Calculations on a sheet of SnGeSe2 (space group Pmc21) (3 layers) with rev-vdW-DF2 yield a mean distance to the nearest neighbour of 2.640 Å, a height between the outermost atoms of 14.10 Å and a mean spacing of the layers of 5.625 Å. Calculations on the (010) surface of Ga2AlN3 (space group Imm2) (19.1 Å film) with DFT (PBE) yield a mean distance to the nearest neighbour of 1.911 Å, a distance between the film's outermost nuclei of 17.45 Å and a shortest distance between two atoms of 1.853 Å. Calculations on a sheet of Mo2Se3Te (space group Pmc21) (1 layer) with PBE+D3(BJ) yield a mean distance to the nearest neighbour of 2.561 Å, a height between the outermost atoms of 3.565 Å, a lattice constant a of 3.337 Å and a lattice constant b of 5.767 Å. Calculations on a (110)-oriented surface of rock-salt ClLi (space group Fm-3m) (10.7-Å-thick slab) with DFT (PBEsol) yield a mean distance to the nearest neighbour of 2.409 Å, a distance between the film's outermost nuclei of 9.038 Å and a shortest distance between two atoms of 2.348 Å. With PBE+D3(BJ), we obtain for a free-standing 2D crystal of hexagonal ordered In$_{0.5}$Ga$_{0.5}$Se (space group P6$_3$mc) (N = 3 layers) a mean distance to the nearest neighbour of 2.572 Å, a height between the outermost atoms of 21.54 Å and a mean spacing of the layers of 8.207 Å. With DFT (PBEsol), we obtain for a (001)-oriented surface of orthorhombic Co$_2$Fe (space group Cmcm) (6.1-Å-thick slab) a mean distance to the nearest neighbour of 2.420 Å, a distance between the film's outermost nuclei of 4.207 Å and a shortest distance between two atoms of 2.390 Å. Calculations on a free-standing 2D crystal of monoclinic Sb$_6$Se$_2$Te$_7$ (space group C2/m) (number of layers: 1) with r²SCAN+D3(BJ) yield a mean distance to the nearest neighbour of 2.915 Å, a height between the outermost atoms of 7.478 Å, a lattice constant a of 7.281 Å and a lattice constant b of 12.62 Å. With DFT (PBE), we obtain for a (010)-oriented surface of orthorhombic C$_2$LaNi (space group Amm2) (4.6-Å-thick slab) a mean distance to the nearest neighbour of 1.797 Å, a distance between the film's outermost nuclei of 3.232 Å and a shortest distance between two atoms of 1.355 Å.